DFT results

When BaTa2N4 [Cc] is calculated with r2SCAN, the m$_e$* is 1.90 m0.

We ran r2SCAN on B1 calcium monosulfide and found that its m$_e$* is 0.43 m0.

We ran r2SCAN+rVV10 on LiI2Br [P1] and found that its m$_e$* is 2.50 m0.

When FrTlI$_2$ [R$\bar{3}$m] is calculated with r2SCAN+rVV10, the m$_e$* is 0.44 m0.